Simulation summary

## PbSH2 in Cm
rVV10 results
remark: doubtful
lattice parameter c: 6.299 angstrom

## ordered ZnS0.5Te0.5 in P3m1, +1% uniaxial strain along [11-20]
Stillinger-Weber (force field) results
total energy per atom referenced to zero strain: 0.889 meV atom⁻¹
tension-positive uniaxial stress: 1.144 GPa

## ordered In0.4Ga0.6P0.8Sb0.2 in R3m
SOGGA results
volume per atom: 23.6 Å³/atom

## LaPdAg2 in R3m
r2SCAN results
volume per atom: 22.5 Å³/atom

## In3GaAlSb5 in R3m
OFR2 results
remark: doubtful: it includes the strain energy of another functional's geometry
formation energy per atom: -0.17 eV per atom

## Mg3Zn3S4Te2 in P3m1
PBEsol results
frequency of the lowest Γ-point optical mode (negative values denote imaginary frequencies): 22.01 1/cm

## LiH3S2 in C2/m
r2SCAN+D3(BJ) results
volume per atom: 16.2 Å³/atom

## Zr2VAl3 in R-3m, -2.4% uniaxial strain along [0001]
HSE06 results
electronic density of states near the Fermi level (within about 0.2 eV): 0.410 states/eV per atom
DOS spin polarization near EF: 12.78 %
highest spin magnetic moment among all atomic sites: 1.949 Bohr magnetons

## KTaAs2 in I-42d, +1.6% biaxial strain in the (001) plane, other dimensions held
PET-OMat-S (machine-learned potential) results
frequency of the lowest Γ-point optical mode (negative values denote imaginary frequencies): 29.04 1/cm

## Cu2ScAlO4 in R-3m, 1 + 1 superlattice
WC results
remark: doubtful: it includes the strain energy of another functional's geometry
formation energy per atom: -2.25 eV per atom

## ordered In0.25Al0.75Te in P6_3mc
HSE06+D3(BJ) results
remark: without LO-TO splitting
ω_max(Γ): 453 1/cm

## Zr2V3Ir in R-3m
r2SCAN results
frequency of the lowest Γ-point optical mode (negative values denote imaginary frequencies): 149.0 1/cm